DFT results

## Mo3Se5S, sheet, -0.75% biaxial strain in its plane
HSE results
remark: doubtful
ionisation energy: 5.89 eV

## WMoS3Se, sheet, +0.8% uniaxial strain in its plane, at right angles to a shortest lattice vector
r²SCAN results
remark: doubtful
ionisation energy: 6.03 eV

## CuAuO4Br2, free-standing 2D crystal
GGA-PBEsol results
ionisation energy: 6.32 eV

## ScTeCl, free-standing 2D crystal, +2.4% uniaxial strain in its plane, at right angles to a shortest lattice vector
GGA-PBE results
ionisation energy: 6.89 eV

## CdF2 (cadmium fluoride), free-standing 2D crystal, +3.2% uniaxial strain along a shortest lattice vector
HSEsol results
ionisation energy: 10.30 eV

## SnHfS4, free-standing 2D crystal, on the lattice of TiSnS4
GGA-PBE results
ionisation energy: 6.35 eV

## ordered PdTe0.5Se0.5S, free-standing 2D crystal, +2% biaxial strain in its plane
PBE0@PBE results
remark: doubtful
ionisation energy: 6.34 eV

## ZrSSe, free-standing 2D crystal
rSCAN results
remark: doubtful
ionisation energy: 6.08 eV